| Compound | Space group | Case | Method | Result | lab value |
|---|---|---|---|---|---|
| Ga1 Li1 Te2 | P-42c, #112 | - | DFT-HSE06 | computed band gap Eg 1.46 eV | Ga1 Li1 Te2 (chalcopyrite, I-42d): band gap 2.31 eV |
| V1 W3 | Fm-3m, #225 | - | DFT-r2SCAN | formation energy from the elements -0.09 eV per atom | - |
| beta-FeO(OH) | I4/m, #87 | - | DFT-PBE | formation energy from the elements -1.12 eV per atom | FeO(OH) (goethite (α), Pnma): formation enthalpy -134.27 kcal/mol (298 K) |
| Fe3 Gd2 Mn1 | R-3m, #166 | - | DFT-r2SCAN | computed band gap Eg 0.00 eV | - |
| Cr1 Se2 Tl1 | R3m, #160 | - | r²SCAN+rVV10 | volume per atom 23.1 A^3/atom | - |
| C1 Sc2 Se1 | R-3m, #166 | - | r²SCAN+rVV10 | volume per atom 16.2 A^3/atom | - |
| Ag1 H9 K1 Tc1 | P-6m2, #187 | - | DFT-r2SCAN | computed Eg^dir 3.52 eV | - |
| Be2 Ta1 | Fd-3m, #227 | - | DFT-PBE | total magnetic moment per atom 0.00 Bohr magnetons per atom | - |
| Ag1 C2 Na1 | P4/mmm, #123 | - | DFT-r2SCAN | formation energy from the elements 0.37 eV per atom | - |
| FeCo2Ir2 | I4/mmm | - | DFT-r2SCAN | crystallographic density Dx 14.52 g/cm^3; signed distance to the hull of all other phases (positive above) 65 meV atom⁻¹; crystal binding energy relative to isolated atoms 5.70 eV per atom; density of states at the Fermi level 0.40 per eV per atom | - |
| Al2 Gd6 Ni1 | Immm, #71 | - | DFT-r2SCAN | volume per atom 27.0 A^3/atom | - |
| Co1 Ir2 Rh2 | P4/nmm, #129 | - | DFT-r2SCAN | total magnetic moment per atom 0.00 Bohr magnetons per atom | - |
| Br4 In1 K2 Na1 | P4/mmm, #123 | - | DFT-r2SCAN | formation energy from the elements -1.60 eV per atom | - |
| Ag1 Bi2 I3 O2 | I4/mmm, #139 | - | r²SCAN+rVV10 | formation energy from the elements -0.86 eV per atom | - |
| Li2 O4 Ti1 Zr1 | I-4m2, #119 | - | DFT-r2SCAN | total magnetic moment per atom 0.00 Bohr magnetons per atom | - |
| Hf1 Hg1 | Pm-3m, #221 | - | DFT-r2SCAN | formation energy from the elements -0.04 eV per atom | - |
| LiHCO3 | Cc, #9 | - | DFT-HSE06 | computed Eg^dir 7.47 eV; crystallographic density Dx 1.91 g/cm^3 | - |
| Na1 Ni2 O6 Te1 | C2221, #20 | - | r²SCAN+U | crystallographic density Dx 4.63 g/cm^3; signed distance to the hull of all other phases (positive above) 37 meV atom⁻¹ | - |
| K1 Lu1 Te2 | P63/mmc, #194 | - | DFT-HSE06 | computed Eg^dir 2.98 eV | - |
| Mg1 P1 S4 Tl1 | I222, #23 | gap: HSE06 | the Bethe-Salpeter equation (on r²SCAN's bands, from HSE06's gap) | first bright exciton energy (based on the HSE06 gap) 3.52 eV | - |
| Cl1 F3 Th1 | C2/m, #12 | - | DD-r²SCANH with spin-orbit coupling | computed band gap Eg 9.22 eV | - |
| F3 Ni1 | R-3, #148 | - | r²SCAN+U fit to orders | magnon bandwidth W from a fit to the energies of magnetic configurations 38 meV; θCW (fit to energies of magnetic configurations) 99 K; spin wave stiffness coefficient from exchange constants fitted to spin configurations 142 meV Å² | - |
| Ag3 Cl1 Cr1 O4 | P4/nmm, #129 | - | DFT-HSE06 | computed Eg^dir 2.60 eV | - |
| Na2GeN2 | P-4m2 | - | HSEsol | formation energy from the elements 0.04 eV per atom | - |
| Cs2 Pt3 S4 | Fmmm, #69 | - | G₀W₀@r²SCAN | computed difference between the direct and fundamental G0W0 band gaps without excitonic effects 0.08 eV | - |
| Ta3Nb3Au2 | R32 | - | DFT-r2SCAN | formation energy from the elements -0.09 eV per atom | - |
| Ca1 F6 Fe1 Li1 | P312, #149 | - | r²SCAN+U | highest magnetic moment on any atom 4.10 μB; net magnetization 0.52 T; min(E_non-FM) − EFM 0.0 meV per magnetic atom | - |
| Bi5 Mg7 | R-3m, #166 | - | r²SCAN+rVV10 | G 11.1 GPa; E 30.5 GPa | - |
| Ga1 Ti1 | I41/amd, #141 | - | DFT-r2SCAN | crystallographic density Dx 5.99 g/cm^3; crystal binding energy relative to isolated atoms 4.24 eV per atom; density of states at the Fermi level 0.65 per eV per atom | - |
| Cs1 P2 Pt1 Rb1 | Cmcm, #63 | - | DFT-r2SCAN | volume per atom 31.1 A^3/atom | - |
| HgCl | P21/c | - | r²SCAN+rVV10 | crystallographic density Dx 7.47 g/cm^3; crystal binding energy relative to isolated atoms 1.74 eV per atom | Hg2Cl2 (I4/mmm): cohesive energy 631.21 kJ/mol (298 K); Hg2Cl2 (calomel, tetragonal, I4/mmm): density 7.15 g/cm³ |
| Li2 Mg1 Se4 Sn1 | Pc, #7 | - | DFT-HSE06 | computed band gap Eg 2.88 eV | Li2 Mg1 Se4 Sn1 (orthorhombic): band gap 2.62 eV |